DFT results

PET-MAD-S 1.6+D3(BJ) (machine-learned potential) predicts that cubic gallium(III) antimonide has an empirical-model Hv of 4.368 GPa, a polycrystalline longitudinal sound velocity of 4.008 km/s, a polycrystalline shear wave velocity of 2.274 km/s and an elastic-constant Debye temperature TD of 246.7 K. In the lab, it shows a Knoop hardness of 450 kgf/mm² (300 K), a longitudinal speed of sound of 4.26 km/s (298 K), a transverse speed of sound of 2.52 km/s and a Debye temperature of 265 K (bulk value).
PET-MAD-S 1.6 (machine-learned potential) predicts that cubic gallium monophosphide has an empirical-model Hv of 7.505 GPa, a polycrystalline longitudinal sound velocity of 5.909 km/s, a polycrystalline shear wave velocity of 3.467 km/s and an elastic-constant Debye temperature TD of 420.0 K. When it is measured, the Knoop hardness is 964 kgf/mm², or 9.45 GPa (zincblende), the longitudinal speed of sound is 6.32 km/s (298 K), the transverse speed of sound is 3.75 km/s and the Debye temperature is 450 K (zincblende).
CHGNet 0.3.0 (machine-learned potential) predicts that diamond-cubic germanium (space group Fd3̄m) has an empirical-model Hv of 0.325 GPa, a polycrystalline longitudinal sound velocity of 3.490 km/s, a polycrystalline shear wave velocity of 0.653 km/s and an elastic-constant Debye temperature TD of 77.21 K. When it is measured, the microindentation hardness is 7.644 GPa, the longitudinal speed of sound is 5400 m/s (low frequency), the transverse speed of sound is 3.2 km/s (cubic) and the Debye temperature is 378 K (diamond cubic, calorimetric, from low-temperature heat capacity).